Computed values

With r2SCAN meta-GGA, we obtain for AlNi₁₆Y₂ (R3m) an average volume of yttrium atoms by Bader partitioning of 13.9 Å³, an average volume of nickel atoms by Bader partitioning of 12.5 Å³ and an average volume of aluminum atoms by Bader partitioning of 6.0 Å³.